First-principles data

We ran r2SCAN+U on MnAl2TiO6 [R3] and found that its u_rms of Mn along c at 298 K is 0.082 Å, its rms vibrational amplitude of manganese in a direction perpendicular to c at 298 K is 0.065 Å, its u_rms of Al along c at 298 K is 0.063 Å, its rms vibrational amplitude of aluminum in a direction perpendicular to c at 298 K is 0.060 Å, its u_rms of Ti along c at 298 K is 0.059 Å and its rms vibrational amplitude of titanium in a direction perpendicular to c at 298 K is 0.057 Å. When wurtz-stannite AgCd2GaSe4 [Pmn2_1] (T = 300 K) is calculated with r2SCAN+rVV10, the phonon frequency below which 50% of the heat is carried is 21 1/cm and the phonon frequency below which 90% of the heat is carried is 76 1/cm. We ran r2SCAN and r2SCAN+rVV10 on MgCdTe2 [Cm] and found that its high-frequency dielectric constant ε_∞ is 6.04, its ε_0 − ε_∞ is 2.60, its n is 2.46, its optical birefringence is 0.018, its sub-bandgap reflectance is 0.178 and its clamped-ion polarisability is 20.3 Å³ per formula unit. We ran r2SCAN on hexagonal La3AgGeS7 [P6_3] and found that its position of the strongest infrared absorption band is 207 1/cm, its I_IR of the strongest band is 1558 km/mol, its combined IR intensity of all vibrational modes is 5053 km/mol and its highest polar longitudinal optical phonon frequency is 430 1/cm.